First-principles data

compound, symmetry, case, method, remark, result
"hydroxylated α-cristobalite SiO₂(101) (single silanols, 4.9 OH/nm²)", -, "band of the Si-O stretch of O bonded to Hf and Si (mixed with the Hf-O stretch of O bonded to Hf and Si; one mode per cell) at the reacting site before the step O-Hf(C5H5)(NMe2)2* → O-HfH(C5H5)(NMe2)* + MeN=CH2 (earlier: HfCp(NMe2)3 binds at O-H and loses NMe2 as HNMe2), 1.6 nm² cell", DFT-PBEsol, not checked against measurements, out-of-plane IR intensity per cell 140 km/mol
bond cleavage in CCHCHCHC* yielding CHCHC* and CHC* on the Sc/Si-terminated (010) facet of ScSi (axes chosen so that c < a < b), -, -, r2SCAN+rVV10//rev-vdW-DF2, the same calculation in rev-vdW-DF2 missed its lab check; a much lower path may exist, activation energy from the adsorbed reactant 1.76 eV
GaAs (gallium arsenide), -, "Rh dopant on a Ga site, net spin 2 μB at charge 0 and 3 μB at charge -1", HISS, the spin is unsure; this method missed its lab check, transition level ε(0/−1) measured from the VBM 0.62 eV; transition level ε(0/−1) measured down from the CBM 1.10 eV
monoclinic ZrO2, P21/c, "Nb on Zr's site next to Sr on Zr's site, charge -1, atom: O with 1 Nb at 1.84 Å, 1 Zr at 2.18 Å and 1 Sr at 2.35 Å, 1.8 Å from the defect", PBEsol ΔSCF on r2SCAN geometries, such values missed their lab check, O 1s binding energy shift with respect to the corresponding site in the pristine bulk -0.08 eV; O 1s XPS chemical shift vs. the mean of all oxygen sites in the defect-free crystal -0.30 eV
RhSi (rhodium silicide), #62, "vacancy-mediated migration of Sc, on Rh's site, paired with a vacancy of Rh, axes b < a < c, rich limits set by the pure elements or spontaneous vacancies, ignoring other compounds", PBEsol on r2SCAN geometries, the same calculation in r2SCAN missed its lab check; an upper bound; diffusion in real samples may be far faster, "Ea for diffusion, equilibrium cv, Rh-rich 5.50 eV; Ea for diffusion, equilibrium cv, Si-rich 3.73 eV"
C-type yttrium oxide, -, "complex of an Al dopant on an Y site and a N dopant on an O site, charge +3, C1 symmetry, local vibrational mode: the 5th highest of 6", DFT (r2SCAN), "its lab check passed, but had no case like this", harmonic ¹⁴N → ¹⁵N isotope shift for the defect N atom -8.4 cm⁻¹
clean (0001) surface of ruthenium, -, "band of the Ru-F stretch of F bonded to Ru and W (mixed with the skeletal bend at W bonded to five F and three Ru; one mode per cell) at the reacting site after the step WF6 → WF5* + F*, 1.0 nm² cell", DFT-PBEsol, not checked against measurements; the product may have lower forms, out-of-plane IR intensity per cell 3.4 km/mol
4H-silicon carbide, #186, "complex of a Ga dopant on a Si site and interstitial F, in its lowest form at each charge", DFT (r2SCAN), not checked against measurements, "relaxation volume in charge state 0 14.3 Å^3; formation energy sensitivity to equibiaxial tensile strain in the (001) plane for the defect with charge 0, ∂E_form/∂ε -196 meV/%; minimum ∂E_form/∂ε over orientations, uniaxial tension along [100] with lateral relaxation, charge state 0 -93 meV/%; strain derivative of the defect formation energy for uniaxial stress along [100] (tensile strain positive), charge state 0, maximum over defect orientations -72 meV/%"
reaction Ti(N(CH3)2)2Cl2* → Ti(N(CH3)2)2Cl* + Cl* on Si-terminated C54-TiSi2(111) precovered with 8.8 Si per nm², -, 1.36 nm² cell, harmonic transition-state theory on rev-vdW-DF2, "this method missed its lab check on clean surfaces' barriers; DFT didn't follow the whole path; may be too fast, as any rise to the separated fragments isn't counted", log10 of the forward rate constant in s⁻¹ at 200 °C 8.2; log10 of the forward rate constant in s⁻¹ at 300 °C 9.2; log10 of the forward rate constant in s⁻¹ at 400 °C 9.9; log10 of the reactive sticking coefficient at 300 °C -3.1
complex of one oxygen vacancy and 2 hydrogen atoms near the interface between HfO₂/SiO₂ and Si₀.₇₅Ge₀.₂₅(001) strained to the Si lattice, -, "1.3 Å into the amorphous SiO2 from interface 1, the upper (001) face of Si0.75Ge0.25 against SiO2", hybrid DFT (HSE06), one site in one model, M_tot (spin) for charge state +2 0.00 Bohr magnetons
zinc blende boron phosphide, -, "La dopant on a B site, charge +1, 1 unpaired electron, La relaxed off the site, no free-carrier scattering", PBEsol (partly with r2SCAN force constants) + T-matrix and Boltzmann transport, "the same calculation in r2SCAN missed its lab check on dopants that give free carriers; leaves out scattering by the defect's spin or reorientation; rough, as its electronic state depends on the k-points; sensitive to a small gap between the defect's levels", "threshold defect concentration (10% decrease in lattice thermal conductivity κ_lat, 300 K) 8.9e+17 cm^-3; threshold defect concentration (50% decrease in lattice thermal conductivity κ_lat, 300 K) 1.4e+19 cm^-3"
wurtzite GaN co-doped with Li (4.17% of cation sites) and Nb (4.17% of cation sites), -, "stress-free, one quasi-random Ga44Li2Nb2N48 cell, uniform polarization reversal through the layered hexagonal structure", DFT-PBEsol, not checked against measurements, "polarization reversal barrier 362.9 meV per formula unit; relative energy of the reversed state (initial state = 0, dopants not redistributed) 2.6 meV per formula unit; Ps along c (ΔP/2) 131.9 μC/cm²"
TaSi₂ (tantalum disilicide), #180, "vacancy-mediated migration of Pd, on Ta's site, paired with a vacancy of Ta, rich limits set by the pure elements or spontaneous vacancies, ignoring other compounds", optB86b-vdW on r2SCAN geometries, the same calculation in r2SCAN missed its lab check; an upper bound; diffusion in real samples may be far faster, "Ea for diffusion, equilibrium cv, Ta-rich 8.12 eV; Ea for diffusion, equilibrium cv, Si-rich 6.76 eV"
gas-phase oxidative addition Ir(acac)(cod) + N2H4 → Ir(acac)(NH2)2(cod), -, "acac: acetylacetonate, cod: 1,5-cyclooctadiene", PW6B95-D3(BJ)//ωB97X-D3(BJ), the same calculation in ωB97M-V missed its lab check on activation energies; spin-contaminated, H(TS) − H(separated reactants) at 298 K on the singlet (S = 0) surface 172.3 kJ mol⁻¹
single Si vacancy in the near-interface region of Si₄O₅N₂ on (001)-oriented Si, -, "2.1 Å into the Si from interface 1, at a site bonded to 4 Si", DFT (r2SCAN), one site in one model; shallow levels aren't counted; a nearby site is lower; a lower state of another sort isn't counted; a broken-symmetry spin state, ground-state charge state in the p-type limit (EF at the Si VBM) 0.00 e; charge state of lowest formation energy at the Si conduction band minimum -1 e
AlN (aluminum nitride), -, "complex of a Ge dopant on an Al site and a Mg dopant on an Al site, charge -1, spin 1/2, about C1 symmetry, nucleus: Ge with 4 N at 1.90 to 2.00 Å, part of the defect and with the most spin", PBEsol on HSE06 geometries, this charge is never the stable one, CQ(⁷³Ge) 31.9 MHz; Voronoi atomic spin population ρ 0.236 electrons
Si (silicon), -, "complex of a substitutional Au atom and a substitutional Bi atom, net spin 0 μB at charge 0 and 1 μB at charge -1", hybrid DFT (HSE06), the spin is unsure, transition level ε(0/−1) measured from the VBM 0.72 eV; transition level ε(0/−1) measured down from the CBM 0.42 eV
"cleavage of bromine from surface-bound SiH₂Br₂, with SiH₂Br and Br both staying adsorbed, on Mo₅Si₃(110) terminated by silicon", -, -, r2SCAN+rVV10//rev-vdW-DF2, not checked against measurements, ΔE of reaction with adsorbates at infinite separation -1.08 eV
rhombohedral Bi2Te3, R-3m, "I on Te's site, on the 3a site with 6 Bi neighbours at a mean 3.27 Å, in the growth that favours it most, with chemical potentials relative to the elements of -1.06 eV for I and -0.45 eV for Te", r2SCAN+rVV10 with HSE06 band edges, not checked against measurements, energy of formation for net charge +1 with the electron chemical potential at the VBM 0.01 eV; midgap formation energy 0.43 eV
gaseous P(SH), -, name: (sulfanyl)phosphorus, G0W0@ωB97X-D3(BJ)//ωB97X-D3(BJ), not checked against measurements; a ground state's spin is unsure, "binding energy of the occupied level numbered 7 from the HOMO, degenerate sets counted once 14.2 eV; binding energy of the occupied level numbered 8 from the HOMO, degenerate sets counted once 14.8 eV; binding energy of the occupied level numbered 9 from the HOMO, degenerate sets counted once 17.3 eV; binding energy of the occupied level numbered 10 from the HOMO, degenerate sets counted once 18.7 eV; binding energy of the occupied level numbered 11 from the HOMO, degenerate sets counted once 23.8 eV"
WC (tungsten carbide), #187, "vacancy-mediated migration of Os, on W's site, paired with a vacancy of W", RPBE on r2SCAN geometries, not checked against measurements, "Eb(solute–vacancy), with Eb > 0 for attraction 0.36 eV"
beta-Si3N4, P63/m, "Ge on Si's site next to P on Si's site, charge 0, spin 1/2, about C1 symmetry, nucleus: Si with 4 N at 1.72 to 1.74 Å, 5.93 Å from the atom with the most spin", PBEsol on HSE06 geometries, this charge is never the stable one; the isotropic part lacks core polarization, isotropic ²⁹Si hyperfine parameter A_iso -34.9 MHz; anisotropic HF interaction constant b for ²⁹Si (defined by A∥ = a + 2b) -1.67 MHz
interstitial H in amorphous Sn-Zn oxide (Sn:Zn = 1:1), -, 155-atom sample no. 4, HISS + transition-state theory with r2SCAN prefactors, "a learned potential made the glass; the activation energy is too high, to judge by measurements on In-Ga-Zn oxides", "Ea from an Arrhenius fit of the defect diffusivity over 100–400 °C, charge state +1 1.37 eV; log₁₀(D₀ / cm² s⁻¹) for charge state +1, 100–400 °C -1.3"
pristine NiSi(010) in the Pnma setting with b as the smallest lattice parameter, -, "F atom (bonded to S, and to Ni of the surface) of intact adsorbed SF4, coverage 0.89 per nm²", r2SCAN ΔSCF on r2SCAN+rVV10 geometries, "not checked against measurements; the thin slab distorts; the surface is metastable, as it has a lower form; at best metastable, as a reacted form is lower", "F 1s XPS chemical shift from F in the 1.66 Å F–S bond of gas-phase SF₄ (work function of the adsorbate-free surface added) -4.18 eV; initial-state part of the F 1s shift (relative to F bonded to S in gaseous SF4, 1.66 Å from its heavy neighbour, after adding the adsorbate-free surface's work function) -0.70 eV; final-state (screening) part of the F 1s shift (relative to F bonded to S in gaseous SF4, 1.66 Å from its heavy neighbour, after adding the adsorbate-free surface's work function) -3.48 eV"